Calculations on AsI in C2/m with r2SCAN+rVV10 yield a hole eff. mass (3° from a) of 0.34 m_0, a hole effective mass along the b axis of 1.1 m_0 and an effective hole mass along a direction tilted 3° from the normal to the a–b plane of 1.7 m_0.
With r2SCAN meta-GGA, we obtain for Sc5Sn3As in P6_3/mcm a number of electrons in occupied 3d states per Sc atom of 1.9, an occupied Sc 3d band center relative to the Fermi level of -1.80 eV, a number of electrons in occupied 5s states per Sn atom of 1.4, an occupied Sn 5s band center relative to the Fermi level of -7.59 eV, a number of electrons in occupied 5p states per Sn atom of 3.3 and an occupied Sn 5p band center relative to the Fermi level of -2.30 eV.